| crystal | space group | system | functional | remark | result |
|---|---|---|---|---|---|
| PdCu4 | I4/m | +2.25% uniaxial deformation along [001] | LDA (VWN) | - | density of states within about 0.2 eV of the Fermi energy 0.326 states/eV per atom |
| NiIn2 | I4/mcm | - | GGA-PBEsol | doubtful | density of states within about 0.2 eV of the Fermi energy 0.447 states/eV per atom |
| SnSO | P21212 | - | DFT-LDA | - | lowest q = 0 optical phonon frequency ν_opt (minus sign if imaginary) 40.79 cm-1 |
| WTa2S5Te | P3m1 | - | rVV10 | - | V/N 21 Å3/atom |